r2SCAN+rVV10 run on α-cristobalite SiO2(101) with a surface NH2 density of 4.9 nm⁻², reaction N-H* + ZrCp(NMe2)3 → N-Zr(C5H5)(NMe2)2* + HNMe2 (first ligand exchange), in-plane supercell area of 1.63 nm² (remark: the surface is metastable, as it has a lower form) finished: ΔE_ZPE for the forward barrier from the adsorbed state = -0.11 eV, vibrational zero-point contribution to the saddle-point energy relative to the reactants at infinite separation = -0.08 eV, ΔE_ZPE for reactant adsorption before reaction = 0.02 eV, ΔZPVE from isolated reactants to isolated products = 0.01 eV